At the GGA-PBEsol level, the (1 0 0) facet of BaSrBi [Imm2] (film 10.3 angstroms in thickness) shows an E_vac − EF of 2.37 eV. At the GGA-PBEsol level, TaVZr2C2N2 [Pm] shows a magnetic moment per atom of 0.06 μB per atom. At the HSE level, Cd5S3SeTe [R3m] shows a calculated minimum vertical band gap of 0.701 eV. According to GGA-PBE, Cu2Sb (dicopper antimonide) [P4/nmm] has a cell length a of 4.034 angstrom and a lattice constant c of 6.149 angstrom. Measurements on it find a = 4.001, c = 6.104 Å (C38 (Cu2Sb type)). At the GGA-PBEsol level, the (1 0 0) facet of ordered Cd0.5Hg0.5S [Pca21] (film 7.2 angstroms in thickness) shows a VBM depth below vacuum of 5.78 eV. At the HSE06@PBE level, GaInO3 [R-3] shows a calculated electronic band gap of 3.37 eV. Experiment gives GaInO3 (β-Ga2O3 type, C2/m) a band gap of 3.3 eV (approximate). According to LDA (VWN), the (1 1 0) facet of white tin (tin) (film 8.4 angstroms in thickness) (remark: doubtful: it includes the strain energy of another functional's geometry) has a specific surface energy of 0.75 J m-2. In experiments on Sn (I41/amd), the mean surface energy is 0.673 J/m² (at melting point, in vacuum, zero creep). According to r²SCAN, SnP3 (tin triphosphide) [R-3m] has an electronic density of states near the Fermi level (within about 0.4 eV) of 0.207 states/eV per atom. At the PBE+D3(BJ) level, an As_Te center (site 1 of 4) in BiSbSeTe2 [Cm] (1 out of 12) shows a cell length a of 7.309 angstrom, a cell parameter along the b axis of 4.209 angstrom, a lattice constant c of 19.73 angstrom, a mean dopant–neighbour distance over the 3 closest atoms of 2.764 angstrom and a relative change in mean atomic volume of -1.821 %. At the GGA-PBEsol level, the (10-10) facet of LiCu2Cd [P63/mmc] (film 7.3 angstroms in thickness) shows an average nearest-neighbor distance ⟨dNN⟩ of 2.463 angstrom, an extent of the slab's atomic coordinates along the surface normal of 5.968 angstrom and a shortest interatomic distance of 2.372 angstrom. According to PET-OMat-S+D3(BJ) (machine-learned potential), a two-dimensional (2D) nanosheet of MoSeTe [P-3m1] (thickness of 2 layers) has an energy of cleavage of 0.63 J m-2. According to GGA-PBEsol, O substituting for B (site 1 of 2) in Rh6B2Sn5 [P-62m] (1 in 4) has a cell length a of 6.580 angstrom, a lattice constant c of 5.557 angstrom, a mean dopant–neighbour distance over the 6 closest atoms of 2.211 angstrom and a relative change in mean atomic volume of 0.188 %.